Task: estimate the HSE06 ΔSCF on r2SCAN+rVV10 geometries result for a Cl atom (in Cl4W; bonded to W) of the adsorbed product of the step O-H* + WCl5 → O-WCl4* + HCl on hydroxylated monoclinic HfO2(-111), with 2.3 terminal OH and 2.3 bridging OH per nm² (coverage 0.76 per nm²) (remark: its lab check passed, but had no case like this; the product may have lower forms).
Answer: Cl 2p3/2 binding energy (referenced to the vacuum level of the adsorbate-free surface, calibrated to one measured line) 203.47 eV